Calculated properties

Task: estimate the r²SCAN result for Ac₂CdO₂S₂ [P-4m2].
Answer: magnetic moment 0.00 Bohr magnetons per atom

Task: estimate the r²SCAN result for Na2MoPdAs2 [P-4m2] (remark: the magnetic order is undecided).
Answer: magnetic moment 0.05 Bohr magnetons per atom